rev-vdW-DF2 predicts that the Zn_Si defect in the topmost plane of the Si-terminated (10-12) surface of TaSi2 has a height of the zinc atom over the uppermost atoms of the pristine surface of 0.19 Å, an off-centre displacement of the zinc atom of 0.23 Å, a closest zinc–silicon contact distance of 2.63 Å, a closest zinc–tantalum contact distance of 2.73 Å, a q_Bader(Zn) of -0.12 e and a max. host atom displacement of 0.07 Å. HSE predicts that O-deficient site (V_O) with added Se close to the a-Al2O3/a-InGaZnO4 interface (0.6 Å into the amorphous Al2O3 from interface 1) (remark: one site in one model; a metastable level; includes a wider rearrangement of the stack; this method missed its lab check) has a (+3/+2) charge transition level above the a-InGaZnO4 VBM of 1.15 eV, a (+2/+1) charge transition level above the a-InGaZnO4 VBM of 2.60 eV and a (+1/0) charge transition level above the a-InGaZnO4 VBM of 1.91 eV. r2SCAN+rVV10//rev-vdW-DF2 gives the C2H4–MoSi2(110) adsorption system (tetragonal substrate, molybdenum/silicon surface termination) (remark: the same calculation in rev-vdW-DF2 missed its lab check on binding energies) a Gibbs free energy change on adsorption (harmonic) at 200 °C and 10 Pa of -0.18 eV, a Gibbs free energy change on adsorption (harmonic) at 300 °C and 10 Pa of 0.09 eV and a Gibbs free energy change on adsorption (harmonic) at 400 °C and 10 Pa of 0.36 eV. r2SCAN+rVV10//rev-vdW-DF2 predicts that ring-opening reaction of cyclo[C(O)CCHCHCHCCH2CH2]* to adsorbed CCHCHCHCCH2CH2CO over Rh(211) (remark: not checked against measurements; the slab's lower magnetic state isn't used) has an energy of reaction with all species adsorbed separately of -0.42 eV. r2SCAN+rVV10//rev-vdW-DF2 predicts that the fragmentation of adsorbed Al(C2H5)2 into Al(C2H5) and C2H5 adspecies on Al-terminated RuAl(100) (remark: the same calculation in rev-vdW-DF2 missed its lab check) has an activation energy from the adsorbed reactant of 0.82 eV. CCSD(T)//ωB97X-D3(BJ) gives the gas-phase dissociation TeH(NMe2) → Te(NMe2) + H (remark: not checked against measurements) a bond cleavage energy at 0 K of 2.55 eV. PBEsol ΔSCF on r2SCAN+rVV10 geometries gives a surface Hf atom (bonded to 6 O, and to F of the adsorbate; 1.5 Å below the adsorbate-free surface's top heavy atom; one of 3 alike) beside the adsorbed product of the step O-H* + WF6 → O-WF5* + HF on hydroxylated monoclinic HfO2(-111), with 2.3 terminal OH and 2.3 bridging OH per nm² (coverage 0.76 per nm²) (remark: its lab check passed, but had no case like this; the product may have lower forms; less sure for a transition metal in a compound) an E_B(Hf 4f7/2) − E_B(substrate Hf 4f7/2) of 0.28 eV. HSE06 on r2SCAN+rVV10 geometries predicts that wurtzite Al0.67Sc0.33N with Ge on 18.8% of the cation sites and compensating vacancies on 6.25% of the cation sites (stress-free, one quasi-random Al20Sc16Ge9N48 cell) (remark: this method missed its lab check) has a calculated energy band gap (counting any defect levels) of 3.33 eV.